First-principles data

formula, space group, case, theory, cell volume per atom [Å³/atom]
HfZr4CN4, R-3m, +3% uniaxial strain along [0001], LDA, 11.9